DFT results

hydrogen-passivated germanium (110) surface outside the reaction site, reaction Ge2H6(g) → GeH3* + GeH3* (dissociative adsorption) at two bonded surface atoms (bare Ge and bare Ge), 1.36 nm² surface cell / transition-state theory on RPBE//r²SCAN+rVV10 (remark: r2SCAN+rVV10 missed its lab check on barriers) / decadic logarithm of the rate per available site in 1/s, from the gas phase over the barrier, at 1 Torr and 300 °C: -8.5 / decadic logarithm of the rate per available site in 1/s, from the gas phase over the barrier, at 1 Torr and 400 °C: -7.0 / decadic logarithm of the rate per available site in 1/s, from the gas phase over the barrier, at 1 Torr and 500 °C: -5.9
an O vacancy with 2 N in place of 2 O beside it near the interface of amorphous HfO2 on amorphous InGaZn4O7, 0.6 Å into the amorphous InGaZn4O7 from interface 1 / HSE06 (remark: one site in one model; one charge is only metastable; the glass itself may hold the carrier; the defect moves or rebonds away from this site; includes a wider rearrangement of the stack; this method missed its lab check) / (+2/+1) charge transition level above the VBM of amorphous InGaZn₄O₇: 3.10 eV
H–Si(100)(2×1) with one Si–H bond per dimer atom, band of the C-H stretch of CH2 bonded to C and N (the higher in wavenumber of 2 such; one mode per cell) at the reacting site after the step Si-H* + Hf(NEtMe)4 → Si-NEtMe* + HfH(NEtMe)3, cell area 1.2 nm² / rev-vdW-DF2 (remark: the product may have lower forms) / average interatomic distance in the bonds that stretch: 1.108 Å
BN (No. 216), under [111] uniaxial tensile stress / r²SCAN / transverse strain ε_⊥ orthogonal to [11̄0] and the load under an applied tensile strain of 1%: -0.1 % / transverse strain ε_⊥ orthogonal to [11̄0] and the load under an applied tensile strain of 2.5%: -0.2 % / transverse strain ε_⊥ orthogonal to [11̄0] and the load under an applied tensile strain of 5%: -0.3 % / transverse strain ε_⊥ orthogonal to [11̄0] and the load under an applied tensile strain of 7.5%: -0.5 % / transverse strain ε_⊥ orthogonal to [11̄0] and the load under an applied tensile strain of 8.8%: -0.6 % / transverse strain ε_⊥ orthogonal to [11̄0] and the load under an applied tensile strain of 9.5%: -0.6 %
Ru (No. 194), under [21̄1̄0] uniaxial compressive stress / r²SCAN (remark: past the first instability in r2SCAN) / Ru–Ru bond length (most elongated bond, 14% compressive strain): 2.683 Å / Ru–Ru bond length (most elongated bond, 15.3% compressive strain): 2.723 Å / Ru–Ru bond length (most elongated bond, 16% compressive strain): 2.748 Å / Ru–Ru bond length (most elongated bond, 16.2% compressive strain): 2.757 Å / Ru–Ru bond length (most elongated bond, 16.5% compressive strain): 2.771 Å / Ru–Ru bond length (most elongated bond, 17% compressive strain): 2.796 Å
adsorbate-free GaAs(001) with the c(4×4)α structure, reaction PH3(g) → PH2* + H* (dissociative adsorption; PH2 goes to the Ga atom and H to the As atom) at the two atoms of one dimer (bare Ga and bare As), central member of a block of dimers, supercell area 1.28 nm² / transition-state theory on rev-vdW-DF2//r²SCAN+rVV10 (remark: r2SCAN+rVV10 missed its lab check on barriers) / decadic logarithm of the rate per available site in 1/s, from the gas phase over the barrier, at 1 Torr and 400 °C: -2.7 / decadic logarithm of the rate per available site in 1/s, from the gas phase over the barrier, at 1 Torr and 550 °C: -1.7 / decadic logarithm of the rate per available site in 1/s, from the gas phase over the barrier, at 1 Torr and 700 °C: -1.0 / log10[k(400 °C)/s⁻¹], starting from the adsorbed state: 3.3 / log10[k(550 °C)/s⁻¹], starting from the adsorbed state: 4.9 / log10[k(700 °C)/s⁻¹], starting from the adsorbed state: 6.1
LaRuSi₃ (No. 107), r2SCAN-relaxed structure / LAK / specific Sharvin conductance, (001) plane: 0.525 ×10¹⁵ S/m² / specific Sharvin conductance, (100) plane: 0.395 ×10¹⁵ S/m² / specific Sharvin conductance, (110) plane: 0.379 ×10¹⁵ S/m² / specific Sharvin conductance, (101) plane: 0.420 ×10¹⁵ S/m² / specific Sharvin conductance, (111) plane: 0.396 ×10¹⁵ S/m²
reduced-density amorphous InGaZnO₄ (ρ = 5.53 g cm⁻³), O atom (neighbours Ga at 1.85 Å (which has 4 O), Ga at 1.87 Å (4 O), Zn at 2.02 Å (4 O)), melt-quench model no. 2, without defects, 1 eV smearing, energy calibration from the experimental ZnO peak position / r²SCAN with half a core hole (remark: not checked against measurements; a learned potential made the glass) / O K-edge XAS peak cross-section (1st of 3 peaks): 1.29 Mb / σ_abs at O K-edge peak 2 of 3: 0.87 Mb / maximum cross-section of the 3rd of 3 peaks in the O K-edge absorption spectrum: 0.51 Mb